Computed values

HI on F-precovered Ir(111) (13.6 F/nm²), 1.03 nm² cell
functional: rev-vdW-DF2
remark: an adsorbed state may be short-lived
shortest I–Ir bond length between adsorbate and surface: 2.67 Å
internal I-H bond length of the adsorbate: 1.65 Å